| Crystal | Symmetry | Case | Functional | Remark | Result |
|---|---|---|---|---|---|
| elementary step *OH → *H + *O on Ni(111) | - | - | harmonic transition-state theory on r2SCAN+rVV10//rev-vdW-DF2 | the same calculation in rev-vdW-DF2 missed its lab check on barriers | base-10 logarithm of the forward reaction rate constant in s⁻¹ at 200 °C 1.5; base-10 logarithm of the forward reaction rate constant in s⁻¹ at 300 °C 3.6; base-10 logarithm of the forward reaction rate constant in s⁻¹ at 400 °C 5.0; log10 of the backward rate constant in site⁻¹ s⁻¹ at 300 °C and unit coverages 2.9 |
| gaseous HfCl4(AsH3)⁻ | - | doublet, anion of: (arsine)tetrachlorohafnium | ωB97X-D3(BJ) | - | largest ∠Cl–Hf–Cl 154 deg |
| niobium–molybdenum neutral-atom pair in isolation | - | energetically most favorable electronic state identified | scalar-relativistic r2SCAN | - | highest occupied molecular orbital (HOMO) energy at r = 1.3 Å -2.98 eV; highest occupied molecular orbital (HOMO) energy at r = 1.4 Å -3.13 eV; highest occupied molecular orbital (HOMO) energy at r = 1.5 Å -3.32 eV; highest occupied molecular orbital (HOMO) energy at r = 1.6 Å -3.53 eV; highest occupied molecular orbital (HOMO) energy at r = 1.8 Å -3.69 eV; highest occupied molecular orbital (HOMO) energy at r = 2 Å -4.41 eV |
| pristine ruthenium (0001) substrate | - | surface Ru atom (bonded to 9 Ru, and to Mg of the adsorbate; 0.1 Å below the adsorbate-free surface's top heavy atom; one of 2 alike) beside intact adsorbed MgCp2, coverage 0.99 × 10¹⁴ cm⁻² | PBEsol ΔSCF on r2SCAN+rVV10 geometries | its lab check passed, but had no case like this; partly dissociated, with a bond stretched by over 18% | binding energy of the Ru 3d5/2 photoemission line (zero at the Fermi level, calibrated using one measured line) 279.51 eV; Ru 3d5/2 BE shift from the substrate signal -0.48 eV |
| wurtzite ZnO alloyed with Cd at 16.7% of the cation sites | - | zero stress, single Zn₄₀Cd₈O₄₈ SQS, homogeneous polarization switching via the nonpolar h-BN-like phase | DFT-r2SCAN | the same calculation in r2SCAN+rVV10 missed its lab check; real films switch at far lower fields | intrinsic coercive field for forward switching, from the steepest slope of the energy path 17.6 MV/cm; intrinsic switching field from the maximum slope of the energy path, backward 17.5 MV/cm |
| amorphous indium zinc oxide (1:2 In:Zn) with one O replaced by N | - | O site originally coordinated by two Zn at 1.96 and 2.03 Å and two In at 2.06 and 2.46 Å | DFT-HSE06 | a learned potential made the glass; not checked against measurements, and a related check on crystals missed; a single hole may be bound too weakly; one site in one model | correlation energy U including structural relaxation -0.22 eV |
| surface decomposition of CH₃CHCH* to CH₃CCH* + H* on the Si termination of NiSi₂(111) | - | - | r2SCAN+rVV10//rev-vdW-DF2 | not checked against measurements | reaction energy E_rxn, non-interacting separate adsorbates 0.33 eV |
| β-Si₃N₄ | No. 176 | H in an interstitial position, overall spin moment 0 μB when the defect charge is +1, 1 μB when it is 0, metastable arrangement when it is 0 | HISS | one charge is never the lowest (negative U); from an extrapolated curve; such values missed their lab check | structural relaxation energy of the q = 0 state from the atomic positions of the q = +1 state 1.11 eV; Huang–Rhys factor in charge state 0, starting from the geometry of charge state +1 18 |
| Si | - | B–N defect pair (B_Si–N_Si), charge -1, spin 1/2, about C3v symmetry, nucleus: Si with 4 Si at 2.35 to 2.36 Å, 3.42 Å from the atom with the most spin, mean of 3 alike | DFT-HSE06 | sensitive to the k-mesh; the isotropic part lacks core polarization | ²⁹Si HFC A_xx (principal value of smallest magnitude) -50.5 MHz; middle principal silicon-29 HFC value by magnitude -53.1 MHz; silicon-29 hyperfine interaction along the principal axis of strongest coupling -60.6 MHz |
| the gas-phase dissociative ionization e⁻ + Zr(vinyl)4 → Zr(vinyl)3⁺ (rearranged) + C2H3 + 2 e⁻ | - | - | r2SCAN-D4//ωB97X-D3(BJ) | not checked against measurements | 0 K thermochemical threshold energy 8.56 eV |
| insertion WF₆(g) + SiH₂(g) → W(SiH₂F)F₅(g) | - | - | transition-state theory with Eckart tunneling on r2SCAN-D4//ωB97X-D3(BJ) | the same calculation in ωB97M-V missed its lab check on rates; may be far slower at low pressure | log10 k at 100 °C (high-pressure limit, k in cm³ molecule⁻¹ s⁻¹) -12.3; log10 k at 200 °C (high-pressure limit, k in cm³ molecule⁻¹ s⁻¹) -12.3; log10 k at 300 °C (high-pressure limit, k in cm³ molecule⁻¹ s⁻¹) -12.3; log10 k at 400 °C (high-pressure limit, k in cm³ molecule⁻¹ s⁻¹) -12.2 |
| gas-phase dissociation SnCl2(NHMe2) → SnCl2 + HNMe2 | - | - | ωB97M-V//ωB97X-D3(BJ) | not checked against measurements | bond dissociation energy D_0 1.16 eV |